First-principles data

At the RPBE//r2SCAN+rVV10 level, the reaction SiH2(g) + H* → SiH3* (insertion in a surface bond) at a surface Si atom on H-covered Si(110) (1.25 nm² cell) (remark: not checked against measurements; a structure isn't fully relaxed) shows a ΔE_ads before reaction (negative if bound) of -0.64 eV and an E(product) − E(separated reactants) of -2.28 eV.
According to r2SCAN+rVV10, the etch step (*O)3SiF + H2O(g) → (*O)2SiF(OH) + *OH (H2O breaking the Si-O back bond) on amorphous SiO₂ surface with 1.4 free OH/nm² (reacting Si: initial d(Si-F) = 1.58 Å, d(Si-O) = 1.62, 1.64, 1.66 Å, 1.66 Å bond broken, 1.45 nm² supercell) (remark: not checked against measurements; one patch of a glass that a learned potential made; one site of one small amorphous model; the surface is metastable, as it has a lower form) has an energy of adsorption before reaction (negative = favourable) of -0.77 eV, an energy change on forming the product from the separated reactants of -1.76 eV and a reaction energy at the most favourable site found (product relative to separated reactants) of -1.81 eV.
According to RPBE//r2SCAN+rVV10, the reaction Si3H8(g) → SiH(SiH3)2* + H* (dissociative adsorption) at the two atoms of one dimer (bare Ge and bare Ge) on otherwise hydrogen-covered germanium (001)-(2×1) surface (surface cell area 2.56 nm²) (remark: not checked against measurements) has a ΔE_ads before reaction (negative if bound) of 0.40 eV and an E(product) − E(separated reactants) of -0.86 eV.
According to RPBE//r2SCAN+rVV10, the etch step (*Ge)2(*GeH)SiF + HF(g) → (*Ge)(*GeH)SiF2 + *GeH (HF breaking the Si-Ge back bond) on dimerized Si₀.₅Ge₀.₅(100)-(2×1) with all dimer atoms singly capped by hydrogen (reacting Si: initial d(Si-F) = 1.61 Å, d(Si-Ge) = 2.38, 2.39, 2.45 Å, 2.39 Å bond broken, 1.22 nm² supercell) (remark: not checked against measurements; one random arrangement of the alloy) has an energy of adsorption before reaction (negative = favourable) of -0.06 eV and an energy change on forming the product from the separated reactants of -0.36 eV.
At the ωB97M-V//r2SCAN+rVV10 with a CCSD(T) cluster correction level, the etch step (*N)2(*NH)Si(NH2) + H2O(g) → (*N)2Si(NH2)(OH)···*NH2 (H2O adding across the Si-N back bond (to *NH)) on β-Si3N4(0001) with 6.0 NH2 and 6.0 NH per nm² (1.50 nm² cell) (remark: not checked against measurements) shows an adsorption energy of the reactant in the initial state, negative when bound of -0.39 eV and an energy of the product relative to the separated reactants of 1.07 eV.
According to ωB97M-V//r2SCAN+rVV10, the reaction B(C2H5)3(g) → B(C2H5)2* + C2H5* (dissociative adsorption; B(C2H5)2 goes to the N atom and C2H5 to the Ga atom) at two bonded surface atoms (bare Ga and bare N) on clean GaN(101̄0) surface (surface cell area 1.32 nm²) (remark: not checked against measurements) has a ΔE_ads before reaction (negative if bound) of -1.68 eV and an E(product) − E(separated reactants) of -2.93 eV.
At the rev-vdW-DF2//r2SCAN+rVV10 level, the etch step *HfF2 + *O + HF(g) → *HfF2-F + *O-H (HF splitting its H-F bond; once the site has reacted with 2 HF) on clean (1̄11) facet of m-HfO₂ (surface unit cell of 1.31 nm²) (remark: not checked against measurements) shows an adsorption energy of the reactant in the initial state, negative when bound of -1.07 eV.